Computed values

Task: estimate the HSE06 hybrid DFT result for orthorhombic Hf2ON2 (Immm).
Answer: calculated lowest direct bandgap 1.91 eV, D_calc 9.79 g/cc and ΔE vs. competing phases 132 meV/atom

Task: estimate the r2SCAN+rVV10 result for monoclinic ordered Sb2Te1.5Se1.5 (Cm).
Answer: calculated difference between the minimum direct gap and the fundamental band gap of the freestanding monolayer 0.21 eV, depth of the highest occupied state below the vacuum level in an isolated layer 5.19 eV, vacuum potential step across an isolated monolayer 0.23 eV, calculated bandgap difference ΔEg (isolated layer minus bulk crystal) 0.57 eV and net magnetic moment per unit area of a freestanding monolayer 0 μB per nm²

Q: What does r2SCAN meta-GGA give for orthorhombic Ga4Co2Fe (Cmmm)?
A: The net spin moment is 0.13 μ_B/atom.

Task: estimate the r2SCAN+U+rVV10 result for monoclinic K2VO9Se2 (Cc).
Answer: D_calc 3.74 g/cc and ΔE vs. competing phases 1 meV/atom